{"formula": "CrVC₂", "sg": "R3̄m, rhombohedral", "xc": "DFT (r2SCAN)", "bulk modulus [GPa]": 283}
{"formula": "W₂Hf₂C₃N", "sg": "P6₃/mmc, hexagonal", "xc": "DFT-PBE", "bulk modulus [GPa]": 308}
{"formula": "TiMo2Sn", "sg": "Ama2", "case": "no spin", "xc": "DFT (r2SCAN)", "bulk modulus [GPa]": 194}
{"formula": "Al₂Ni₄KAs₂", "sg": "P4/mmm, tetragonal", "xc": "DFT (r2SCAN)", "bulk modulus [GPa]": 60}